Computed values

PET-OMAD-S (machine-learned potential) predicts that ordered InP₀.₆As₀.₄ (space group Cm) has a min. optical phonon freq. at Γ (imag. as negative) of 48.38 1/cm. Stillinger-Weber (force field) predicts that ordered ZnSe₀.₅Te₀.₅ (space group R3m) ((0001) plane strained biaxially by -3%) has a min. optical phonon freq. at Γ (imag. as negative) of 75.44 1/cm. PBE gives LiMgPdAu intermetallic (space group F4̄3m) a min. optical phonon freq. at Γ (imag. as negative) of 123.2 1/cm. r²SCAN gives dhcp Al (space group P6₃/mmc) a min. optical phonon freq. at Γ (imag. as negative) of 94.57 1/cm. PET-MAD-S 1.6 (machine-learned potential) gives In5P2As3 (space group Imm2) (+2% biaxial strain in the (010) plane, other dimensions held) a min. optical phonon freq. at Γ (imag. as negative) of 47.24 1/cm. PET-OMat-S (machine-learned potential) predicts that K₃Au₃Sb₂ (potassium gold antimonide) (space group R3̄m) (ε_[0001] = +0.75%, uniaxial) has a min. optical phonon freq. at Γ (imag. as negative) of 26.43 1/cm. PBEsol gives BaSnS₂ (barium tin sulfide) (space group P2₁/c) (ε_[010] = +2%, uniaxial) a min. optical phonon freq. at Γ (imag. as negative) of 20.36 1/cm, an orientationally averaged electronic relative permittivity εr,∞ of 7.663 and a n_avg (long-wavelength limit, mean over directions) of 2.768. PET-MAD-S 1.6 (machine-learned potential) gives YGaAlN₃ (yttrium gallium aluminum nitride) (space group Imm2) a min. optical phonon freq. at Γ (imag. as negative) of -248.1 1/cm. PET-MAD-S 1.6 (machine-learned potential) predicts that PtS (space group P42/mmc) has a min. optical phonon freq. at Γ (imag. as negative) of 107.7 1/cm. PBE+D3(BJ) predicts that WMoS₂Se₂ (space group P6̄m2) (ε_[11̄00] = +1.5%, uniaxial) has a min. optical phonon freq. at Γ (imag. as negative) of 28.70 1/cm. LDA predicts that B₂NSb (space group P6̄m2) has a min. optical phonon freq. at Γ (imag. as negative) of -299.7 1/cm. LDA gives B₂NP (space group P6̄m2) a min. optical phonon freq. at Γ (imag. as negative) of -235.1 1/cm.